DFT-r2SCAN gives an O atom (bonded to 1 In and 2 Ga; to 2 In and 2 Ga without the defect; 3.16 Å from the defect) at an O vacancy holding two H (charge 0; as two H on metals; the missing O was bonded to 3 Ga; nearest metals Ga at 1.6 Å, Ga at 2.1 Å, Ga at 2.8 Å, Ga at 2.9 Å and Zn at 3.3 Å) in amorphous InGaZnO4 generated with a cooling rate of 3 K/ps (remark: not checked against measurements; a learned potential made the glass; includes a lasting rearrangement of the glass; with the core hole its sign may differ) an O 1s XPS binding energy shift (initial-state approximation) referenced to the mean of all O sites in the defect-free film of 0.40 eV and an initial-state contribution to the O 1s binding energy shift, referenced to the same atom with no defect present of -0.32 eV.